DFT results

Calculations on the etch reaction ZrF4(s) + 3 Htfac(g) → ZrF(tfac)3(g) + 3 HF(g) (tfac = trifluoroacetylacetonate) of solid ZrF4 (C2/c) with RPBE//r2SCAN+rVV10 (remark: only r2SCAN+rVV10 has a lab check's verdict) yield an overall reaction energy per atom removed of 1.40 eV. Calculations on AlH2(acac) adsorbed on Al-terminated Ni2Al3(10-11) (acac: acetylacetonate) with r2SCAN+rVV10//rev-vdW-DF2 (remark: the same calculation in rev-vdW-DF2 missed its lab check; a bond is so stretched that an adsorbate may be little more than its pieces) yield an adsorption energy E_ads (negative = bound) of -3.29 eV and a formation energy ΔEf with respect to solid aluminum and gaseous CH4, H2O and H2 of 1.64 eV.